With r²SCAN+rVV10, we obtain for the reaction Si-O + HF → Si-F + H-O of one molecule with one Si-O bond in organosilicate glass (SiCOH) with CH3/Si = 2/3 (Si27C18O45H54 model) (at one 1.63 Å bond picked as typical, with the attacked Si bonded to 3 O and 1 C, and the leaving O to 2 Si at an angle of 148° to the bond, at the transition state) (remark: the glass is a bond-switching model; the highest of 2 saddles) a partial charge of the attacked silicon from Bader analysis of 3.15 e, a net Bader charge on the departing O of -1.56 e, a Bader charge on the F atom of the molecule of -0.82 e and a Bader charge q(H) of the transferred atom of 0.69 e.
Calculations on the reaction Si-O + NH3 → Si-NH2 + H-O of one molecule with one Si-O bond in P-doped silica glass (PSG, atomic P/Si = 1/8, Si32P4O74 supercell) (at one 1.62 Å bond picked as typical, with the attacked Si bonded to 4 O, and the leaving O to 2 Si at an angle of 131° to the bond, in the product) with r²SCAN+rVV10 (remark: the glass is a bond-switching model) yield a partial charge of the attacked silicon from Bader analysis of 3.22 e, a net Bader charge on the departing O of -1.49 e, a Bader charge on the N atom of the molecule of -1.67 e and a Bader charge q(H) of the transferred atom of 0.66 e.
Calculations on the reaction Si-N + NH3 → Si-NH2 + H-N of one molecule with one Si-N bond in Si2N2O (amorphous) (at one 1.79 Å bond picked for a low transition state, with the attacked Si bonded to 4 N, and the leaving N to 3 Si at angles of 93° and 156° to the bond, in the product) with r²SCAN+rVV10 (remark: a learned potential made the glass) yield a partial charge of the attacked silicon from Bader analysis of 3.10 e, a net Bader charge on the departing N of -2.00 e, a Bader charge on the N atom of the molecule of -1.64 e and a Bader charge q(H) of the transferred atom of 0.45 e.
Calculations on the reaction Si-O + HCl → Si-Cl + H-O of one molecule with one Si-O bond in non-crystalline SiO2 with 1 mol of OH per 6 mol of Si (simulation cell Si36O75H6) (at one 1.59 Å bond picked as typical, with the attacked Si bonded to 4 O, and the leaving O to 2 Si at an angle of 172° to the bond, before the molecule comes) with r²SCAN+rVV10 (remark: the glass is a bond-switching model) yield a partial charge of the attacked silicon from Bader analysis of 3.27 e and a net Bader charge on the departing O of -1.64 e.
Calculations on the reaction Si-N + NH3 → Si-NH2 + H-N of one molecule with one Si-N bond in a-SiOCN (11 at.% H, Si40O40N18C10H14 supercell) (at one 1.75 Å bond picked for a low transition state and for a low product, with the attacked Si bonded to 2 O and 2 N, and the leaving N to 3 Si at angles of 125° and 126° to the bond, in the product) with r²SCAN+rVV10 (remark: the glass is a bond-switching model) yield a partial charge of the attacked silicon from Bader analysis of 3.19 e, a net Bader charge on the departing N of -2.01 e, a Bader charge on the N atom of the molecule of -1.69 e and a Bader charge q(H) of the transferred atom of 0.47 e.
Calculations on the reaction Si-CH3 + H2 → Si-H + CH4 of one molecule with one Si-CH3 bond in non-crystalline SiCN hydrogenated to 39 at.% H (cell formula Si36N22C28H54) (at one 1.87 Å bond picked for a low transition state, with the attacked Si bonded to 2 N and 2 C, and the leaving C to 3 H and 1 Si at angles of 109°, 110° and 114° to the bond, before the molecule comes) with r²SCAN+rVV10 (remark: the glass is a bond-switching model) yield a partial charge of the attacked silicon from Bader analysis of 2.90 e and a net Bader charge on the departing C of -0.70 e.
With r²SCAN+rVV10, we obtain for the reaction Si-O + NH3 → Si-NH2 + H-O of one molecule with one Si-O bond in organosilicate glass (SiCOH) with CH2 as a quarter of its bridges (modelled as Si32C16O48H32) (at one 1.62 Å bond picked for a low product, with the attacked Si bonded to 4 O, and the leaving O to 2 Si at an angle of 131° to the bond, at the transition state) (remark: the glass is a bond-switching model) a partial charge of the attacked silicon from Bader analysis of 3.25 e, a net Bader charge on the departing O of -1.54 e, a Bader charge on the N atom of the molecule of -1.53 e and a Bader charge q(H) of the transferred atom of 0.65 e.
With r²SCAN+rVV10, we obtain for the reaction Si-H + NH3 → Si-NH2 + H2 of one molecule with one Si-H bond in hydrogenated amorphous silicon carbide (SiC:H) with 42% H (modelled as Si40C44H60) (at one 1.49 Å bond picked as typical, with the attacked Si bonded to 2 H and 2 C, and the leaving H to 1 Si, before the molecule comes) (remark: the glass is a bond-switching model) a partial charge of the attacked silicon from Bader analysis of 2.69 e and a net Bader charge on the departing H of -0.68 e.
Calculations on the reaction Si-N + H2S → Si-SH + H-N of one molecule with one Si-N bond in Si3N4 (amorphous) (at one 1.81 Å bond picked as typical, with the attacked Si bonded to 4 N, and the leaving N to 3 Si at angles of 114° and 125° to the bond, with the molecule beside it, before it reacts) with r²SCAN+rVV10 (remark: a learned potential made the glass; other bonds change too) yield a partial charge of the attacked silicon from Bader analysis of 3.06 e, a net Bader charge on the departing N of -2.24 e, a Bader charge on the S atom of the molecule of -0.30 e and a Bader charge q(H) of the transferred atom of 0.18 e.
With r²SCAN+rVV10, we obtain for the reaction Si-O + NH3 → Si-NH2 + H-O of one molecule with one Si-O bond in hydrogen-free silicon oxycarbide glass with 9 atomic percent carbon (simulated as Si42C10O64) (at one 1.68 Å bond picked for a low transition state and for a low product, with the attacked Si bonded to 3 O and 1 C, and the leaving O to 2 Si at an angle of 125° to the bond, before the molecule comes) (remark: the glass is a bond-switching model) a partial charge of the attacked silicon from Bader analysis of 3.14 e and a net Bader charge on the departing O of -1.61 e.
Calculations on the reaction Si-N + H2O → Si-OH + H-N of one molecule with one Si-N bond in amorphous SiN:H containing 20 at.% hydrogen (modeled as Si44N62H26) (at one 1.76 Å bond picked as typical, with the attacked Si bonded to 4 N, and the leaving N to 3 Si at angles of 120° and 122° to the bond, with the molecule beside it, before it reacts) with r²SCAN+rVV10 (remark: the glass is a bond-switching model) yield a partial charge of the attacked silicon from Bader analysis of 3.08 e, a net Bader charge on the departing N of -2.29 e, a Bader charge on the O atom of the molecule of -1.33 e and a Bader charge q(H) of the transferred atom of 0.64 e.
With r²SCAN+rVV10, we obtain for the reaction Si-H + H2O → Si-OH + H2 of one molecule with one Si-H bond in non-crystalline SiCN hydrogenated to 21 at.% H (cell formula Si46N32C26H28) (at one 1.46 Å bond picked as typical, with the attacked Si bonded to 1 H and 3 N, and the leaving H to 1 Si, before the molecule comes) (remark: the glass is a bond-switching model) a partial charge of the attacked silicon from Bader analysis of 2.98 e and a net Bader charge on the departing H of -0.67 e.
With r²SCAN+rVV10, we obtain for the reaction Si-O + HF → Si-F + H-O of one molecule with one Si-O bond in 7 at.% F-doped silica glass (SiOF) modeled as Si36F8O68 (at one 1.63 Å bond picked as typical, with the attacked Si bonded to 4 O, and the leaving O to 2 Si at an angle of 130° to the bond, at the transition state) (remark: the glass is a bond-switching model) a partial charge of the attacked silicon from Bader analysis of 3.26 e, a net Bader charge on the departing O of -1.56 e, a Bader charge on the F atom of the molecule of -0.81 e and a Bader charge q(H) of the transferred atom of 0.69 e.
Calculations on the reaction Si-CH3 + HCl → Si-Cl + CH4 of one molecule with one Si-CH3 bond in amorphous carbon-doped silicon oxide (SiCOH) with a methyl/Si molar ratio of one third (represented by Si30C10O55H30) (at one 1.84 Å bond picked as typical, with the attacked Si bonded to 3 O and 1 C, and the leaving C to 3 H and 1 Si at angles of 107°, 113° and 114° to the bond, at the transition state) with r²SCAN+rVV10 (remark: the glass is a bond-switching model) yield a partial charge of the attacked silicon from Bader analysis of 3.17 e, a net Bader charge on the departing C of -0.54 e, a Bader charge on the Cl atom of the molecule of -0.71 e and a Bader charge q(H) of the transferred atom of 0.15 e.
Calculations on the reaction Si-H + HF → Si-F + H2 of one molecule with one Si-H bond in hydrogenated amorphous Si network (H12Si108) in which 10% of the atoms are H (at one 1.49 Å bond picked for a low transition state, with the attacked Si bonded to H at 1.49, H at 1.49, Si at 2.30 and Si at 2.30 Å, and the leaving H to Si at 1.49 Å, the 1st of 2 such, before the molecule comes) with r²SCAN+rVV10 (remark: a learned potential made the glass) yield a partial charge of the attacked silicon from Bader analysis of 1.36 e and a net Bader charge on the departing H of -0.65 e.
With r²SCAN+rVV10, we obtain for the reaction Si-CH3 + NH3 → Si-NH2 + CH4 of one molecule with one Si-CH3 bond in organosilicate glass (SiCOH) with one methyl group to each Si (modelled as Si22C22O33H66) (at one 1.84 Å bond picked for a low transition state, with the attacked Si bonded to 3 O and 1 C, and the leaving C to 3 H and 1 Si at angles of 111°, 111° and 112° to the bond, with the molecule beside it, before it reacts) (remark: the glass is a bond-switching model) a partial charge of the attacked silicon from Bader analysis of 3.14 e, a net Bader charge on the departing C of -0.72 e, a Bader charge on the N atom of the molecule of -1.17 e and a Bader charge q(H) of the transferred atom of 0.39 e.